With TASK, we obtain for missing O atom near the interface of amorphous La2O3 with amorphous SiO2 (distance to interface 1 = 4.4 Å, in a-SiO2, Si coordination number 2) (remark: one site in one model; shallow levels aren't counted; includes a wider rearrangement of the stack) a stable charge with the Fermi level at the VBM of amorphous La2O3 of 2 e and a stable charge with the Fermi level at the CBM of amorphous La2O3 of 0.00 e.